DFT results

Q: What does r2SCAN+U give for Mn2VO3(PO4) (space group Cm)?
A: The density ρ is 3.81 g cm⁻³ and the formation energy with respect to competing phases is -12 meV atom⁻¹.

Q: What does r²SCAN give for Hf3WN4 (space group Pm-3m)?
A: The formation energy is -1.36 eV/atom.